[HSE] NaLiZn₂Sb₂ (space group I-42d): calculated energy band gap = 1.06 eV
[r2SCAN+rVV10] Zr₂BeN (space group Cmcm): calculated energy band gap = 0.00 eV
[PBE0] Cs₂HfF₆ (space group P-3m1): calculated energy band gap = 10.15 eV
[HSE] SnBrF (space group P4/nmm): calculated energy band gap = 2.74 eV
[HSE] B-Ta₂O₅: calculated energy band gap = 4.74 eV [measured: Ta2O5 (phase not stated): band gap = 3.9 eV]
[HSE] SrZrN2 (space group P63/mmc): calculated energy band gap = 1.42 eV
[HSE] B4 ZnO: calculated energy band gap = 2.53 eV [measured: band gap = 3.3 eV (hexagonal)]
[DD-r2SCANH with spin-orbit coupling] Sr₃TeO₄Br₂ (space group Amm2): calculated energy band gap = 5.88 eV
[HSE] AuScO₂ (space group R-3m): calculated energy band gap = 2.95 eV
[HSE] ZnSnS₃ (space group R3m): calculated energy band gap = 0.59 eV
[r²SCAN] NaBeSi₂P (space group P3m1): calculated energy band gap = 0.87 eV
[DD-r2SCANH with spin-orbit coupling] SrAl₄O₇ (space group C2/c): calculated energy band gap = 7.78 eV [measured: SrAl4O7 (C2/c): optical gap = 5.11 eV (powder, doped with 15% Dy3+, combustion synthesis, UV absorption)]
[HSE] ordered Sn₀.₅Ge₀.₅I₂ (space group P2₁/m): calculated energy band gap = 1.71 eV
[HSE] Cs2Ni3Se4 (space group Fmmm): calculated energy band gap = 1.96 eV
[HSE] Ba₃Zr₂Se₃S₄ (space group I4/mmm): calculated energy band gap = 1.11 eV
[r²SCAN] ordered Hf₀.₅Zr₀.₅N (space group P6₃/mmc): calculated energy band gap = 0.00 eV